First-principles data

SrCuBr4 (strontium copper bromide) (#140); PBEsol+SOC; density of states within about 0.4 eV of the Fermi level: 0.374 states/eV per atom; largest spin moment on one atom: 0.289 μB; largest orbital moment on one atom, in size: 0.008 μB